DFT results

interstitial hydrogen in amorphous indium gallium zinc oxide (In:Ga:Zn = 2:3:1), 174-atom sample no. 3 by r2SCAN (remark: a learned potential made the glass; not checked against measurements) => average site energy over all O sites, referenced to the lowest-energy configuration found, q = +1 0.76 eV, energy standard deviation across all O sites, charge +1 0.40 eV
O-vacancy defect in an a-In-Ga-O film composition of In:Ga = 2:1 (atomic), 180-atom sample no. 7 by r2SCAN (remark: a learned potential made the glass; not checked against measurements) => all-O-site mean energy relative to the global minimum found, q = +2, each site only locally optimized 1.47 eV, standard deviation of the energy over all O sites at charge +2, each only locally relaxed 0.75 eV
oxygen vacancy in amorphous InGaZnO₄, 168-atom sample no. 5 by r2SCAN (remark: a learned potential made the glass; not checked against measurements) => all-O-site mean energy relative to the global minimum found, q = +2, each site only locally optimized 1.50 eV, standard deviation of the energy over all O sites at charge +2, each only locally relaxed 0.59 eV
oxygen vacancy in amorphous In–Ga–Zn–O (In:Ga:Zn = 1:1:2), 162-atom sample no. 5 by r2SCAN (remark: a learned potential made the glass; not checked against measurements) => all-O-site mean energy relative to the global minimum found, q = +2, each site only locally optimized 1.60 eV, standard deviation of the energy over all O sites at charge +2, each only locally relaxed 0.73 eV
oxygen vacancy in amorphous In–Ga–Zn–O (In:Ga:Zn = 1:2:1), 171-atom sample no. 2 by r2SCAN (remark: a learned potential made the glass; not checked against measurements) => all-O-site mean energy relative to the global minimum found, q = +2, each site only locally optimized 1.74 eV, standard deviation of the energy over all O sites at charge +2, each only locally relaxed 0.87 eV
interstitial H in amorphous In-Ga oxide (In:Ga = 1:1), 180-atom sample no. 1 by r2SCAN (remark: a learned potential made the glass; not checked against measurements) => average site energy over all O sites, referenced to the lowest-energy configuration found, q = +1 0.95 eV, energy standard deviation across all O sites, charge +1 0.44 eV
O-vacancy defect in an a-In-Ga-O film composition of In:Ga = 3:1 (atomic), 180-atom sample no. 4 by r2SCAN (remark: a learned potential made the glass; not checked against measurements) => all-O-site mean energy relative to the global minimum found, q = +2, each site only locally optimized 1.58 eV, standard deviation of the energy over all O sites at charge +2, each only locally relaxed 0.65 eV
hydrogen interstitial (H_i) in amorphous In-Zn oxide with In:Zn = 1:3, 153-atom sample no. 6 by r2SCAN (remark: a learned potential made the glass; not checked against measurements) => average site energy over all O sites, referenced to the lowest-energy configuration found, q = +1 1.07 eV, energy standard deviation across all O sites, charge +1 0.43 eV
oxygen vacancy in amorphous Ga₂O₃, 180-atom sample no. 7 by r2SCAN (remark: a learned potential made the glass; not checked against measurements) => all-O-site mean energy relative to the global minimum found, q = +2, each site only locally optimized 1.96 eV, standard deviation of the energy over all O sites at charge +2, each only locally relaxed 0.77 eV